Simulation summary

| formula | symmetry | case | theory | remark | result |
|---|---|---|---|---|---|
| amorphous In-Ga-O with In:Ga = 1:1 | - | hydroxyl's O at interstitial H (charge +1) | LAK with a full core hole on r2SCAN geometries | such values missed their lab check; a learned potential made the glass; some sites include a lasting rearrangement of the glass | highest value over 16 sites of the oxygen K-edge X-ray absorption onset shift, referenced to the same atom without the defect 2.72 eV; variability (1 SD) of the O K-edge absorption threshold shift across 16 sites 0.37 eV; shift of the onset of the O K-edge absorption (relative to the same atom without the defect, mean over the 3 sites where it's bonded to 2 In) 2.14 eV; O K-edge XAS onset shift vs. the same atom without the defect (mean of the 5 sites with 2 In and 1 Ga nearest neighbors) 2.09 eV; shift of the onset of the O K-edge absorption (relative to the same atom without the defect, mean over the 3 sites where it's bonded to 3 In) 2.20 eV; O K-edge XAS onset shift vs. the same atom without the defect (mean of the 4 sites with 1 In and 1 Ga nearest neighbors) 1.70 eV |
| Ti<sub>2</sub>CN | I4<sub>1</sub>/amd | H<sub>i</sub> center, energetically preferred site, H with 1 neighboring C, referenced to H<sub>2</sub> gas | RPBE on rescaled r2SCAN geometries | not checked against measurements | solution energy E<sub>sol</sub> excluding zero-point energy 1.66 eV; solution energy including r2SCAN zero-point energy 1.84 eV |
| gas-phase electron-impact dissociative ionization e + TaCl<sub>2</sub>Br → TaCl<sub>2</sub>⁺ + Br + 2e | - | - | CCSD(T)//ωB97X-D3(BJ) | not checked against measurements; a ground state's spin is unsure | thermochemical threshold E<sub>th</sub>(0 K) 11.81 eV |
| Sn solute at the Σ9(221)[1-10] STGB in fcc Au | - | A = 0.77 nm² per solute | PBEsol | the same calculation in r2SCAN missed its lab check | segregation energy at the preferred site with respect to the substitutional position in bulk Au (negative = exothermic) -0.37 eV |
| pristine TiN(100) | - | reaction Mo(cht)(CO)3 → C10H7MoO3* + H* (by C-H scission, on the surface's metal atoms; Mo(cht)(CO)3 = tricarbonyl(cycloheptatriene)molybdenum) at a full inhibitor layer of acetic acid (bound by AcOH → C2H3O2* + ½ H2; 5.6 per nm²), less one molecule per cell,, lateral cell area 1.78 nm², under 10 Pa of gas | transition-state theory on rev-vdW-DF2//r2SCAN+rVV10 | not checked against measurements; assumes that the H is carried off; with estimated vibrations | log10 of the net rate per site in s⁻¹ at 150 °C, ignoring competing reactions -21.7; log10 of the net rate per site in s⁻¹ at 250 °C, ignoring competing reactions -18.1; log10 of the net rate per site in s⁻¹ at 350 °C, ignoring competing reactions -15.7 |
| amorphous SiO2 with 1.4 free OH per nm² | - | etch step (*O)3Si(OH) + HF(g) → (*O)2SiF(OH) + *OH (HF breaking the Si-O back bond, with a neighbouring group of the surface as the proton's relay), at the Si that starts bonded to O at 1.62, O at 1.63, O at 1.65 and O at 1.66 Å, whose 1.63 Å bond breaks, 1.45 nm² cell | rev-vdW-DF2//r2SCAN+rVV10 | r2SCAN+rVV10 missed its lab check on barriers; one patch of a glass that a learned potential made; one site of one small amorphous model; other bonds change too; the surface is metastable, as it has a lower form | activation barrier relative to the adsorbed reactants 1.42 eV; energy of the transition state with respect to the infinitely separated reactants 1.04 eV; back-reaction barrier 2.29 eV |
| clean (111) surface of platinum | - | reaction Hf(NMe2)4 → Hf(NMe2)3* + NMe2* (Hf(NMe2)4 = tetrakis(dimethylamido)hafnium) at a full inhibitor layer of trimethoxy(propyl)silane (bound by Si(nPr)(OMe)3 → SiC6H15O3* + ½ H2; 1.8 per nm²), A = 1.67 nm² per cell | optB88-vdW//r2SCAN+rVV10 | not checked against measurements; an unconfirmed saddle | energy of the transition state with respect to the separated reactants -0.06 eV; activation energy from the adsorbed state 0.95 eV; ΔE<sub>TS</sub>, inhibited minus uninhibited surface, each at its best site 2.61 eV |
| gaseous BH2(OH)⁺ | - | doublet, cation of: hydroxyborane | ωB97X-D3(BJ) | - | zero-point vibrational energy 0.752 eV; harmonic wavenumber of the lowest-frequency vibration 283 cm⁻¹; harmonic wavenumber of the highest-frequency mode 3788 cm⁻¹ |
| Σ9 (221)[1-10] symmetric tilt grain boundary in bcc W | - | - | RPBE | the same calculation in r2SCAN missed its lab check | interfacial energy of the grain boundary 2.574 J/m2 |
| gaseous isoprene | - | name: 2-methyl-1,3-butadiene | PBE0-D3(BJ)//ωB97X-D3(BJ) | - | first vertical ionization energy 8.66 eV; adiabatic ionization potential 8.45 eV |
| self-trapped holes (a peroxide at charge +2) in amorphous InGaZnO4 of low density (4.75 g/cm³) | - | mean over sites at the top of the valence band | HISS | a learned potential made the glass; not checked against measurements, and a related check on crystals missed | charge-state transition level (2+/0) under the CBM 2.31 eV; charge-state transition level (2+/0) referenced to the VBM 1.16 eV |
| 4H-SiC | - | (O<sub>C</sub>–O<sub>C</sub>) defect complex, 4H polytype, charge 0, C1 symmetry, atom: the defect's O with the shorter distance to its nearest Si, with 2 Si as neighbours | r2SCAN | - | ω<sub>E</sub> (stiffest axis, all other atoms clamped) 815 cm⁻¹; second-highest vibrational wavenumber from the single-atom partial Hessian (all other atoms frozen) 478 cm⁻¹; lowest vibrational wavenumber from the single-atom partial Hessian (all other atoms frozen) 303 cm⁻¹ |
| the gas-phase dissociation SnMeBr⁺ → SnMe⁺ + Br | - | - | ωB97M-V//ωB97X-D3(BJ) | not checked against measurements | reaction energy for dissociation at 0 K 1.65 eV |
| a single Ru adatom on Cu(100) under 1.5% of biaxial compression | - | - | r2SCAN+rVV10 | not checked against measurements | adatom migration barrier for hopping in the most favorable direction 0.697 eV; energy barrier for the exchange mechanism with a surface atom 0.949 eV |
| interstitial H atom beneath the Nb(110) surface | - | 1.6 hydrogen atoms per nm², in the most stable of the sites lying up to 2.15 Å under the surface | RPBE on rescaled rev-vdW-DF2 geometries | the same calculation in rev-vdW-DF2 missed its lab check on pure metals | absorption energy per H atom with respect to H<sub>2</sub> gas (negative when exothermic) -0.10 eV; E − E(H on surface) 0.70 eV |
| rutile SnO2 | P42/mnm | Ti on Sn's site | HSE06 | a charge may not be stable; a further charge may be stable; this method missed its lab check | lowest stable charge state 0.00 e |
| a free-standing (111) film of 5 cation layers cut from cubic P-43m ZrO2 | - | bare, held to its symmetry | r2SCAN+rVV10 | not checked against measurements; keeps its phase only while its symmetry is held | average Bader charge on the cations of cation plane 1, counting from the surface of higher vacuum energy 2.68 e; average Bader charge on the cations of cation plane 2, counting from the surface of higher vacuum energy 2.70 e; average Bader charge on the cations of cation plane 3, counting from the surface of higher vacuum energy 2.70 e; average Bader charge on the cations of cation plane 4, counting from the surface of higher vacuum energy 2.70 e; average Bader charge on the cations of cation plane 5, counting from the surface of higher vacuum energy 2.68 e |
| gaseous NiCl2(thf)⁻ | - | anion of: dichloro(tetrahydrofuran)nickel | ωB97M-V//ωB97X-D3(BJ) | - | spin multiplicity of the ground state 2 |
| amorphous TiO2 with 4.1 OH per nm² | - | reaction [C6H6N]* + Ru(tmm)(CO)3 → [C6H6N]Ru(tmm)(CO)2* + CO (Ru(tmm)(CO)3 = tricarbonyl(trimethylenemethane)ruthenium) at a full inhibitor layer of aniline (bound by aniline + OH* → C6H6N* + H2O; 2.7 per nm²), less one molecule per cell,, 1.46 nm² cell | r2SCAN+rVV10 | not checked against measurements; one patch of a glass that a learned potential made | reaction energy to the adsorbed products, relative to the separated reactants 0.37 eV; ΔE<sub>rxn</sub> (separated reactants → separated products) 0.49 eV |
| InAs | F-43m | Bi on As's site at the coherent twin boundary on (111), a rotation twin, charge 0 | r2SCAN | not checked against measurements | E<sub>seg</sub> at the site nearest the fault plane, negative for binding -0.009 eV; change in fault energy per 1% of sites, estimated for a dilute random solid solution 0.0 mJ/m² |
| gas-phase ion-pair formation e⁻ + PhOMe → C7H7O⁺ (SMILES [CH2]Oc1ccccc1) + H⁻ + e⁻ | - | parent molecule: anisole | r2SCAN-D4//ωB97X-D3(BJ) | not checked against measurements | thermochemical threshold E<sub>th</sub>(0 K) 10.26 eV |
| clean (0001) surface of ruthenium | - | reaction RuO4 → RuO3* + O* at a full inhibitor layer of isopropanol (bound by iPrOH → C3H7O* + ½ H2; 3.8 per nm²), lateral cell area 1.57 nm², under 10 Pa of gas | transition-state theory on rev-vdW-DF2//r2SCAN+rVV10 | not checked against measurements; an upper limit; the inhibitors move aside, over an unknown barrier; with estimated vibrations | log10 of the reactive sticking probability at 250 °C 0.0 |
| vacant O site near the interface of amorphous Al<sub>2</sub>O<sub>3</sub> on bixbyite-phase In<sub>2</sub>O<sub>3</sub>(001) | - | z = 1.2 Å into amorphous Al<sub>2</sub>O<sub>3</sub>, with z = 0 at interface 1 | r2SCAN | one site in one model; shallow levels aren't counted; a lower structure may be missing | charge state q of lowest formation energy for E<sub>F</sub> from VBM to CBM of bixbyite In<sub>2</sub>O<sub>3</sub> 2 e |
| Si<sub>2</sub>N<sub>2</sub>O | Cmc2<sub>1</sub> | (Va<sub>Si</sub>–O<sub>N</sub>) defect complex, charge 0, spin 1/2, about C1 symmetry, nucleus: Si with 2 O at 1.66 to 1.78 Å and 3 N at 1.81 to 1.94 Å, part of the defect, 1.93 Å from the atom with the most spin | DD-PBE0 on HSE06 geometries | the isotropic part lacks core polarization | Si-29 contact hyperfine constant 12.3 MHz; ²⁹Si anisotropic hyperfine parameter b (with A∥ = a + 2b) -1.00 MHz |